DFT results

1. Ag3 Cu4 (space group I4/mmm): r2SCAN meta-GGA atomic volume 14.0 Å³ per atom
2. Ag2 Ca3 Sr4 (space group C2/m): r2SCAN meta-GGA ⟨V$_{Bader}$⟩(Sr) 35.7 Å3, ⟨V$_{Bader}$⟩(Ca) 37.7 Å3, ⟨V$_{Bader}$⟩(Ag) 58.7 Å3
3. Ca1 Ge2 O7 Zr1 (space group C2): r2SCAN meta-GGA electric field gradient V$_{zz}$ at Ca 5.33 ×10²¹ V/m², quadrupole asymmetry parameter for calcium 0.58, Ca quadrupolar coupling magnitude 5.26 MHz, max. NQR freq. (Ca) 1.09 MHz, electric field gradient V$_{zz}$ at Zr -6.18 ×10²¹ V/m², quadrupole asymmetry parameter for zirconium 0.73
4. Al1 As3 Ca2 Pt7 (space group I-4m2): r2SCAN meta-GGA interband contribution to ε$_2$ at 0.5 eV 39, interband contribution to ε$_2$ at 0.75 eV 34, interband contribution to ε$_2$ at 1 eV 37, interband contribution to ε$_2$ at 1.25 eV 36, interband contribution to ε$_2$ at 1.5 eV 30, interband contribution to ε$_2$ at 2 eV 22
5. La1 Mo1 O6 Sr2 (space group P2$_1$/c): r2SCAN+U electron density-of-states effective mass 2.4 m_e, N$_C$ (300 K) 9.4e+19 cm⁻³, energy offset of the next same-spin conduction band 0.02 eV, hole effective mass 6.4 m_e, hole DOS effective mass 8.9 m_e, effective density of states for holes at T = 300 K 6.6e+20 cm⁻³
6. Hg3PuO2F6 (space group Cmmm): r2SCAN+rVV10 distance between the nearest mercury and oxygen atoms 2.01 angstrom, distance between the nearest plutonium and fluorine atoms 2.16 angstrom, NN F–F separation 2.36 angstrom
7. SrMg2BiSb (space group P3m1): r2SCAN+rVV10 Bi quadrupolar coupling magnitude 41.6 MHz, max. NQR freq. (Bi) 6.93 MHz, electric field gradient V$_{zz}$ at Sb -0.87 ×10²¹ V/m², quadrupole asymmetry parameter for antimony 0.00, Sb quadrupolar coupling magnitude 11.5 MHz, max. NQR freq. (Sb) 3.44 MHz
8. Ba2AsI (space group R-3m): r2SCAN+rVV10 distance between the nearest barium and arsenic atoms 3.25 angstrom, distance between the nearest barium and iodine atoms 3.69 angstrom